Computed values

At the DFT (PBEsol) level, C diffusion along the coincidence interface of Ir(111) with bcc Ta(110) (6:5 interface supercell, azimuthal rotation 19.5°, misfit strain of 0.8% and -1.3% taken up by Ta) (remark: the same calculation in r2SCAN missed its lab check; an idealized interface; the defect probably lies lower away from the interface; a lower state lies just beyond the searched zone) shows an interstitial C energy relative to the most stable C site there of 0.00 eV.